Within r2SCAN+rVV10, the ligand transfer Cl* + Al(CH3)3 → CH3* + AlCl(CH3)2, which hands CH3 to a top Mg atom (originally bonded to 5 Cl) on MgCl$_2$(10$\bar{1}$4) (1.56 nm² surface cell) is found to have an equilibrium length of the newly formed C-Mg bond in the optimized product structure of 2.24 Å.